DFT results

Within DFT-LDA, NaInSe2 (11-20) (R-3m) (t_film = 7.9 Å) is found to have a calculated smallest direct gap of 1.712 eV.
Within r2SCAN meta-GGA, Al2NP (11-20) (R3m) (t_film = 6.9 Å) is found to have a calculated smallest direct gap of 1.803 eV.